Within LAK on r²SCAN geometries, an O atom (bonded to 1 In, 1 Ga and 1 Zn; 2.81 Å from the defect) at an O vacancy holding one H (charge +1; as H on metal; the missing O was bonded to 2 In and 1 Zn; nearest metals In at 2.1 Å, In at 2.1 Å, Zn at 2.7 Å, Zn at 3.6 Å and Zn at 3.6 Å) in a-InGaZnO<sub>4</sub> (low density, 5.53 g/cc) (remark: such values missed their lab check; a learned potential made the glass) is found to have a C_Q(¹⁷O) of 4.93 MHz.